Within HSE06-D3(BJ)//r2SCAN+rVV10, the reaction AlCl2* + F* + HCl(g) → AlCl3* + HF(g) at a top Al atom (originally bonded to 6 F) on α-AlF₃(011̄2), six-coordinated site (1.92 nm² slab cell) (remark: not checked against measurements; a state may be metastable) is found to have an energy change on ligand uptake of 1.06 eV.

The reaction Hf* + F* + NH3(g) → Hf(NH2)* + HF(g) at a top Hf atom (originally bonded to 6 F) on HfF₄(100) facet (1.52 nm² slab cell) was studied in rev-vdW-DF2//r2SCAN+rVV10 (remark: not checked against measurements), where its energy change on ligand uptake equals 0.71 eV.

Within RPBE//r2SCAN+rVV10, the reaction Sn(OCH3)2* + F* + CH3OH(g) → Sn(OCH3)3* + HF(g) at a top Sn atom (originally bonded to 5 O and 1 F) on SnO₂(110) (rutile, fluorinated, F coverage 9.3 nm⁻²) (1.29 nm² slab cell) (remark: not checked against measurements; a state may be metastable; sensitive to the slab's thickness; the last uptake includes an O atom's return to its site) is found to have an energy change on ligand uptake of 0.25 eV.

Within r2SCAN+rVV10, the reaction Zr(OCH3)3* + F* + CH3OH(g) → Zr(OCH3)4* + HF(g) at a top Zr atom (originally bonded to 6 F) on (1̄11) surface of β-ZrF₄ (1.80 nm² slab cell) (remark: not checked against measurements; a state may be metastable) is found to have an energy change on ligand uptake of 0.44 eV.

The reaction Ga(OCH3)2* + F* + Si(CH3)3(OCH3)(g) → Ga(OCH3)3* + SiF(CH3)3(g) at a top Ga atom (originally bonded to 6 F) on sixfold-coordinated site on GaF₃(011̄2) (2.01 nm² slab cell) was studied in RPBE//r2SCAN+rVV10 (remark: not checked against measurements; a state may be metastable), where its energy change on ligand uptake equals 0.21 eV.

The reaction Sc* + NMe3(g) → Sc(NMe3)* at a top Sc atom (originally bonded to 5 F) on fivefold-coordinated site on ScF₃(100) (1.62 nm² slab cell) was studied in HSE06-D3(BJ)//r2SCAN+rVV10 (remark: not checked against measurements; includes a rearrangement of the surface), where its energy change on ligand uptake equals -1.70 eV.

Within r2SCAN+rVV10, the reaction Co* + Cl* + H2O(g) → Co(OH)* + HCl(g) at a top Co atom (originally bonded to 5 Cl) on CoCl₂(101̄4) facet (1.49 nm² slab cell) (remark: not checked against measurements) is found to have an energy change on ligand uptake of 0.34 eV.

The reaction Ga(dmae)2* + Hdmae(g) → Ga(dmae)3* + H* (on O) (dmae = 2-dimethylaminoethoxide) at a top Ga atom (originally bonded to 3 O) on clean β-Ga₂O₃(010) surface (1.37 nm² slab cell) was studied in rev-vdW-DF2//r2SCAN+rVV10 (remark: not checked against measurements; a state may be metastable; crowded by its periodic images; the surface is metastable, as it has a lower form), where its energy change on ligand uptake equals -1.15 eV.

The reaction Hf(CH3COO)* + F* + CH3COOH(g) → Hf(CH3COO)2* + HF(g) at a top Hf atom (originally bonded to 6 F; already out on the surface, 6.3 Å from its lattice site) on F-covered monoclinic HfO₂(1̄11), 18.3 F atoms/nm² (after surface restructuring, in a cell of 1.31 nm²) was studied in RPBE//r2SCAN+rVV10 (remark: not checked against measurements; the surface has many rebuilt forms, and lower ones may exist; the surface is metastable, as it has a lower form), where its energy change on ligand uptake equals 1.02 eV.

Within rev-vdW-DF2//r2SCAN+rVV10, the reaction Ge(HCOO)2* + HCOOH(g) → Ge(HCOO)3* + H* (on O) at a top Ge atom (originally bonded to 5 O) on bare rutile-phase GeO₂(110) slab (1.43 nm² slab cell) (remark: not checked against measurements; a state may be metastable; sensitive to the slab's thickness) is found to have an energy change on ligand uptake of -0.81 eV.

Within rev-vdW-DF2//r2SCAN+rVV10, the reaction Cd* + pyridine(g) → Cd(py)* (py = pyridine) at a top Cd atom (originally bonded to 7 F) on CdF₂(111) facet (1.50 nm² slab cell) (remark: not checked against measurements) is found to have an energy change on ligand uptake of -0.95 eV.

The reaction Ca(OCH3)* + F* + Si(CH3)3(OCH3)(g) → Ca(OCH3)2* + SiF(CH3)3(g) at a top Ca atom (originally bonded to 7 F) on CaF₂(111) facet (1.52 nm² slab cell) was studied in r2SCAN+rVV10 (remark: not checked against measurements), where its energy change on ligand uptake equals 0.26 eV.

Within RPBE//r2SCAN+rVV10, the reaction ZrBr3* + F* + SiBr4(g) → ZrBr4* + SiFBr3(g) at a top Zr atom (originally bonded to 6 F) on non-crystalline ZrF₄ (1.39 nm² slab cell) (remark: not checked against measurements; a state may be metastable; one site of one small amorphous model) is found to have an energy change on ligand uptake of 1.26 eV.

Within ωB97M-V//r2SCAN+rVV10, the reaction Mn* + PEt3(g) → Mn(PEt3)* at a top Mn atom (originally bonded to 5 Cl) on MnCl₂(101̄4) facet (1.58 nm² slab cell) (remark: not checked against measurements) is found to have an energy change on ligand uptake of -1.48 eV.

Within RPBE//r2SCAN+rVV10, the reaction Co* + Hhfac(g) → Co(hfac)* + 0.5 H2(g) at the added Co atom (originally bonded to 3 Co) on Co(0001) with an adatom (1.31 nm² cell) (remark: not checked against measurements; a state may be metastable) is found to have an energy change on ligand uptake of 0.75 eV.

The reaction Y(OCH3)2* + F* + Si(CH3)3(OCH3)(g) → Y(OCH3)3* + SiF(CH3)3(g) at a top Y atom (originally bonded to 3 O and 3 F) on fluorinated bixbyite Y₂O₃(111) with 3.1 F/nm² (1.94 nm² slab cell) was studied in ωB97M-V//r2SCAN+rVV10 (remark: not checked against measurements), where its energy change on ligand uptake equals 0.01 eV.

The reaction Al(OH)2* + F* + H2O(g) → Al(OH)3* + HF(g) at a top Al atom (originally bonded to 3 F and 3 O) on fluorinated α-Al2O3(0001), with 10.2 F per nm² (in a rebuilt form of the surface, 1.37 nm² cell) was studied in r2SCAN+rVV10 (remark: not checked against measurements; a state may be metastable; the surface has many rebuilt forms, and lower ones may exist), where its energy change on ligand uptake equals -0.02 eV.

The reaction Ti(tfac)3* + Htfac(g) → Ti(tfac)4* + H* (on O) (tfac = trifluoroacetylacetonate) at a top Ti atom (originally bonded to 5 O) on bare rutile-phase TiO₂(110) slab (1.15 nm² slab cell) was studied in ωB97M-V//r2SCAN+rVV10 (remark: not checked against measurements; a state may be metastable; crowded by its periodic images; sensitive to the slab's thickness), where its energy change on ligand uptake equals -1.13 eV.

Within RPBE//r2SCAN+rVV10, the reaction Pb(NH3)* + NH3(g) → Pb(NH3)2* at a top Pb atom (originally bonded to 7 F) on (111) surface of β-PbF₂ (1.35 nm² slab cell) (remark: not checked against measurements; a state may be metastable) is found to have an energy change on ligand uptake of 0.09 eV.

The reaction Zn* + F* + HCOOH(g) → Zn(HCOO)* + HF(g) at the added Zn atom (originally bonded to 5 F) on ZnF2(110) with one added ZnF2 unit (1.65 nm² cell) was studied in RPBE//r2SCAN+rVV10 (remark: not checked against measurements), where its energy change on ligand uptake equals -0.26 eV.

The reaction La* + NMe3(g) → La(NMe3)* at a top La atom (originally bonded to 8 Cl) on LaCl₃(101̄0) facet (1.96 nm² slab cell) was studied in RPBE//r2SCAN+rVV10 (remark: not checked against measurements), where its energy change on ligand uptake equals -0.10 eV.

The reaction Ga(NMe2)2* + F* + HNMe2(g) → Ga(NMe2)3* + HF(g) at a top Ga atom (originally bonded to 3 N and 3 F) on GaN(0001) with 75 % F coverage relative to top-layer Ga (1.40 nm² slab cell) was studied in HSE06-D3(BJ)//r2SCAN+rVV10 (remark: not checked against measurements; a state may be metastable; includes a rearrangement of the surface; the polar slab has an unscreened field), where its energy change on ligand uptake equals 1.56 eV.

Within rev-vdW-DF2//r2SCAN+rVV10, the reaction Zn(tfac)* + Cl* + Htfac(g) → Zn(tfac)2* + HCl(g) (tfac = trifluoroacetylacetonate) at a top Zn atom (originally bonded to 4 Cl) on δ-ZnCl2(100) (1.82 nm² cell) (remark: not checked against measurements; a state may be metastable) is found to have an energy change on ligand uptake of 0.60 eV.

The reaction Y* + F* + HCl(g) → YCl* + HF(g) at the added Y atom (originally bonded to 6 F) on YF₃(010) + 1 YF₃ unit (1.66 nm² slab cell) was studied in r2SCAN+rVV10 (remark: not checked against measurements), where its energy change on ligand uptake equals 0.03 eV.

Within HSE06-D3(BJ)//r2SCAN+rVV10, the reaction NiCl2* + TMEDA(g) → NiCl2(TMEDA)* (TMEDA = tetramethylethylenediamine) at a top Ni atom (originally bonded to 5 O) on bare NiO(100) (1.38 nm² cell) (remark: not checked against measurements) is found to have an energy change on ligand uptake of -1.34 eV.

Within r2SCAN+rVV10, the reaction La(OH)* + F* + H2O(g) → La(OH)2* + HF(g) at a top La atom (originally bonded to 9 F) on LaF₃(0001) facet (1.33 nm² slab cell) (remark: not checked against measurements) is found to have an energy change on ligand uptake of 0.61 eV.

Within r2SCAN+rVV10, the reaction LaCl3* + pyridine(g) → LaCl3(py)* (py = pyridine) at a top La atom (originally bonded to 6 O) on pristine (0001) facet of h-La₂O₃ (1.20 nm² slab cell) (remark: not checked against measurements; a state may be metastable) is found to have an energy change on ligand uptake of -0.44 eV.

The reaction Cu* + Cl* + iPrOH(g) → Cu(OiPr)* + HCl(g) at a top Cu atom (originally bonded to 4 Cl) on CuCl₂(001) facet (1.67 nm² slab cell) was studied in r2SCAN+rVV10 (remark: not checked against measurements; a lower magnetic state may exist), where its energy change on ligand uptake equals 0.62 eV.

Within RPBE//r2SCAN+rVV10, the reaction Li* + F* + NH3(g) → Li(NH2)* + HF(g) at a top Li atom (originally bonded to 5 F) on LiF(100) facet (1.18 nm² slab cell) (remark: not checked against measurements) is found to have an energy change on ligand uptake of 2.40 eV.

The reaction Ag* + Cl* + H(Me2amd)(g) → Ag(Me2amd)* + HCl(g) (Me2amd = N,N'-dimethylacetamidinate) at a top Ag atom (originally bonded to 4 Cl) on AgCl(100) facet (1.81 nm² slab cell) was studied in ωB97M-V//r2SCAN+rVV10 (remark: not checked against measurements; the whole slab distorted, so it may not be the real surface), where its energy change on ligand uptake equals 1.01 eV.

Within HSE06-D3(BJ)//r2SCAN+rVV10, the reaction Mg* + Cl* + CH3SH(g) → Mg(SCH3)* + HCl(g) at a top Mg atom (originally bonded to 5 Cl) on MgCl2(10-14) (1.56 nm² cell) (remark: not checked against measurements) is found to have an energy change on ligand uptake of 0.52 eV.